| Formula | Symmetry | Case | Theory | Remark | Result |
|---|---|---|---|---|---|
| α-cristobalite SiO2(101) with 4.9 single Si-OH groups per nm² | - | etch step (*O)2SiF2 + HCl(g) + H2O(g) → (*O)SiClF2 + *OH + H2O(g) (HCl breaking the Si-O back bond, with H2O as the proton's relay; once the site has reacted with 1 HF), surface unit cell of 1.63 nm² | HSE06-D3(BJ)//r2SCAN+rVV10 | r2SCAN+rVV10 missed its lab check on barriers; a better way to the gas may need less; a higher saddle may lie on the way; the saddle covers only a later part of the step; the saddle covers only part of the step | overall barrier (largest rise from any state to a later one, desorption included) 1.29 eV |
| AlClI* → AlI* + Cl* on Al/Co-terminated CoAl(110) | - | - | harmonic transition-state theory on RPBE//rev-vdW-DF2 | a bond is so stretched that an adsorbate may be little more than its pieces; the barrier may be far too high, as the path may not begin at the reactant's lowest pose | log10 of the forward rate constant in s⁻¹ (200 °C) 2.7; log10 of the forward rate constant in s⁻¹ (300 °C) 4.4; log10 of the forward rate constant in s⁻¹ (400 °C) 5.6 |
| TiB2 | P6/mmm | Ag migration by the interstitial mechanism | RPBE on r2SCAN geometries | not checked against measurements; may not be converged with the cell's size | solution energy at the highest saddle (against bulk Ag) 13.52 eV |
| ScF3(100) slab at its fivefold-coordinated site | - | ligand transfer F* + SiCl2(CH3)2 → Cl* + SiFCl(CH3)2, which hands Cl to a top Sc atom (originally bonded to 5 F), surface unit cell of 1.62 nm² | HSE06-D3(BJ)//r2SCAN+rVV10 | not checked against measurements | adsorption energy before reaction (negative if bound) -0.98 eV; reaction energy (from the separated reactants to the separated products) -0.33 eV; reaction energy (from the separated reactants to the adsorbed products, before desorption) -1.10 eV; desorption energy of the gaseous product 0.77 eV |
| slab model of the orthorhombic Pca21 Hf0.5Zr0.5O2 (010) surface (free-standing, 6 cation layers) | - | polarization along the c axis, alternating Hf/Zr layers, coverage of 1 HF per 27 Å² on each surface | r2SCAN+rVV10 | not checked against measurements | spacing between cation layers 1 and 2 (counted from the surface, mean of both faces) 2.312 Å; spacing between cation layers 2 and 3 (counted from the surface, mean of both faces) 2.701 Å; spacing between cation layers 3 and 4 (counted from the surface, mean of both faces) 2.331 Å |
| amorphous indium-gallium oxide (1:5 In:Ga) | - | Ga atom (neighbours O at 1.86, 1.89 and 1.94 Å; nearest metal In at 2.99 Å; 2.01 Å from the defect) with the most spin in its sphere at an O vacancy holding one H (charge 0; as H on metal; the missing O was bonded to 1 In and 2 Ga; nearest metals Ga at 1.8 Å, Ga at 2.0 Å, In at 2.1 Å, Ga at 3.6 Å and Ga at 3.6 Å) | DFT (r2SCAN) | not checked against measurements; a learned potential made the glass; it may ionize in a larger cell; this method's Ga and In couplings were 30 to 70% too small in two measured radicals; the isotropic part lacks core polarization; this form is never the stable one in HSE06 | isotropic ⁶⁹Ga hyperfine coupling 3756 MHz; principal ⁶⁹Ga hyperfine value (smallest in size) 3685 MHz; principal ⁶⁹Ga hyperfine value (middle in size) 3687 MHz; principal ⁶⁹Ga hyperfine value (largest in size) 3895 MHz |
| amorphous phase of In-Ga-Zn-O with 1:1:2 cation stoichiometry | - | mean spectrum of 8 random O atoms, quenched, defect-free, sample ID 3, 1 eV broadening applied, energy calibrant: measured ZnO peak | r2SCAN with a full core hole | such values missed their lab check; a learned potential made the glass | onset of the O K-edge absorption (where the cross-section reaches 0.25 Mb) 532.08 eV; centroid of the O K-edge absorption (over 528 to 548 eV) 538.48 eV; peak energy of the O K-edge absorption (the only peak) 536.1 eV |
| reaction 82/3 CuAl2(s) + [Cu(iPr-amd)]2(g) → 16/3 Al4C3(s) + 88/3 CuAl(s) + 4 AlN(s) + 17 H2(g) | - | iPr-amd: N,N'-diisopropylacetamidinate | rev-vdW-DF2 | this method missed its lab check, putting depositions too far uphill | electronic reaction energy -14.04 eV; reaction free energy with each gas at 1 bar (200 °C) -25.14 eV; reaction free energy with each gas at 1 bar (300 °C) -26.61 eV; reaction free energy with each gas at 1 bar (400 °C) -28.10 eV |
| reaction HF + Sn(OH)2(CH3)(OSn(OH)2(CH3)) → SnF(OH)2(CH3) + Sn(OH)3(CH3) in aqueous solution | - | 1 M undissociated species in pure water, implicit solvent only | LC-ωPBE-D3(BJ)/SMD//B3LYP-D4 | checked against only a few measurements; the continuum hydrates HF too weakly | Gibbs energy of reaction at 25 °C -49.8 kJ/mol |
| short-circuited metal-insulator-metal stack (metal: Pt(111), insulator: wurtzite Ga0.67Sc0.33N(0001)) | - | thickness 8 cation planes, cation-ordered alloy (zigzag chains of the less abundant cation), fcc-Pt strained in plane to the ferroelectric, atomically sharp interfaces, monodomain | LDA on r2SCAN+rVV10 geometries | the same calculation in HSE06 missed its lab check | electron barrier (interface that the polarization points away from) 1.87 eV; electron barrier (interface that the polarization points toward) 2.12 eV; hole barrier (interface that the polarization points away from) 1.23 eV; hole barrier (interface that the polarization points toward) 0.98 eV |
| lanthanum and tantalum co-doped HfO2, monoclinic P21/c polymorph, 3.12% and 3.12% of cation sites respectively | - | cell and ions relaxed to zero stress, single Hf30LaTaO64 SQS cell | r2SCAN+rVV10 | not checked against measurements | calculated band gap (counting any defect levels) 4.13 eV |
| interstitial H in amorphous In-Ga-Zn oxide (In:Ga:Zn = 1:2:1) | - | 171-atom sample no. 8 | HSE06 (relaxed in HSE06) + transition-state theory with r2SCAN prefactors | a learned potential made the glass; the activation energy is too high, to judge by measurements | log10 of the defect's diffusivity in cm²/s (charge +1, at 100 °C) -23.3; log10 of the defect's diffusivity in cm²/s (charge +1, at 200 °C) -18.6; log10 of the defect's diffusivity in cm²/s (charge +1, at 300 °C) -15.5; log10 of the defect's diffusivity in cm²/s (charge +1, at 400 °C) -13.3 |